Calculated properties

With BSE on r²SCAN, we obtain for trigonal lithium hexafluorozirconate a linear dichroism at the F 1s absorption edge of 0.09 Mb and an energy of the first F K-edge peak below the conduction band minimum (BSE) of 4.0 eV.
With BSE on r²SCAN, we obtain for TlSbF6 (space group R-3m) a linear dichroism at the F 1s absorption edge of 0.56 Mb and an energy of the first F K-edge peak below the conduction band minimum (BSE) of 3.9 eV.
With BSE on r²SCAN, we obtain for AgBaSeF (space group P4/nmm) a linear dichroism at the F 1s absorption edge of 0.50 Mb and an energy of the first F K-edge peak below the conduction band minimum (BSE) of -0.6 eV.
Calculations on NaZn(SO4)F (space group C2/c) with BSE on r²SCAN yield a linear dichroism at the F 1s absorption edge of 3.71 Mb and an energy of the first F K-edge peak below the conduction band minimum (BSE) of 0.9 eV.
Calculations on Mg3Na2F8 (space group Cmcm) with BSE on r²SCAN yield a linear dichroism at the F 1s absorption edge of 2.17 Mb and an energy of the first F K-edge peak below the conduction band minimum (BSE) of 0.9 eV.